First-principles data

Crystal & System & Theory & Remark & Result \\
\hline
amorphous In-Ga-Zn oxide (In:Ga:Zn = 2:1:2) & Ga atom (bonded to 4 O; to 5 O without the defect; 2.14 Å from the defect) at an O vacancy holding one H (charge +1; as H on metal; the missing O was bonded to 1 In and 2 Ga; nearest metals Ga at 2.1 Å, Ga at 2.4 Å, In at 2.7 Å, Zn at 3.2 Å and Zn at 3.2 Å) & HSE06 on r2SCAN geometries & such values missed their lab check; a learned potential made the glass & ⁷¹Ga quadrupole coupling constant (C_Q) 14.9 MHz \\
amorphous oxide with a metal composition of In:Ga:Zn = 1:4:1 & Ga atom (bonded to 4 O; 3.07 Å from the defect) at an O vacancy (charge +2; the missing O was bonded to 1 In and 2 Ga; nearest metals Ga at 2.6 Å, In at 2.7 Å, Ga at 3.1 Å, Ga at 3.3 Å and Zn at 3.4 Å) & r2SCAN meta-GGA & such values missed their lab check; a learned potential made the glass; includes a lasting rearrangement of the glass & ⁷¹Ga quadrupole coupling constant (C_Q) 11.9 MHz; quadrupolar asymmetry parameter η$_Q$ 0.80 \\
amorphous In-Ga-O with In:Ga = 1:1 & Ga atom (bonded to 4 O; 3.46 Å from the defect) at interstitial H (charge -1; as H on metal; nearest metals Ga at 1.8 Å, In at 2.0 Å, In at 2.7 Å, In at 3.1 Å and In at 3.4 Å) & r2SCAN meta-GGA & such values missed their lab check; a learned potential made the glass; usually not the lowest form at this charge; includes a lasting rearrangement of the glass & ⁷¹Ga quadrupole coupling constant (C_Q) 16.0 MHz; quadrupolar asymmetry parameter η$_Q$ 0.59 \\
amorphous oxide with a metal composition of In:Ga:Zn = 3:1:1 & Ga atom (bonded to 4 O; 2.35 Å from the defect) at an O vacancy holding two H (charge +2; as one H on metal and a hydroxyl; the missing O was bonded to 3 In and 1 Ga; nearest metals Ga at 1.7 Å, In at 2.3 Å, In at 2.6 Å, In at 2.9 Å and In at 3.3 Å) & r2SCAN meta-GGA & such values missed their lab check; a learned potential made the glass & ⁷¹Ga quadrupole coupling constant (C_Q) 19.4 MHz; quadrupolar asymmetry parameter η$_Q$ 0.39 \\